Simulation summary

Ba₂RuO₂Se₂ (space group C2/m, monoclinic)
functional: PBEsol+DMFT
maximum long-time d-shell magnetic moment in the paramagnetic phase: 1.738 Bohr magnetons
max. d-shell μ_inst: 2.141 Bohr magnetons

ZrMo2VS8 (space group Pmm2), Cl substituting for S (next to 2 Mo and 1 V), 1 in 16
functional: PBEsol+DMFT
maximum long-time d-shell magnetic moment in the paramagnetic phase: 0.235 Bohr magnetons
max. d-shell μ_inst: 1.811 Bohr magnetons